Computed values

AuPd<sub>2</sub>K<sub>3</sub>H<sub>7</sub> (space group P4/mmm) / r²SCAN+rVV10 / transport spin polarization (negative if minority spins dominate): 0.0 % / rms Fermi velocity: 8.13 10⁵ m/s / smallest principal plasma frequency: 4.67 eV / ρλ figure of merit: 19.5 10⁻¹⁶ Ω m² / resistivity–mean free path product along the most favorable axis: 18.7 10⁻¹⁶ Ω m² / resistivity × electron MFP, worst axis: 21.2 10⁻¹⁶ Ω m²
Ir<sub>3</sub>LaB<sub>2</sub> (space group P6/mmm) / r²SCAN+rVV10 / transport spin polarization (negative if minority spins dominate): 0.0 % / rms Fermi velocity: 5.23 10⁵ m/s / smallest principal plasma frequency: 3.47 eV / ρλ figure of merit: 17.6 10⁻¹⁶ Ω m² / resistivity–mean free path product along the most favorable axis: 11.7 10⁻¹⁶ Ω m² / resistivity × electron MFP, worst axis: 23.5 10⁻¹⁶ Ω m²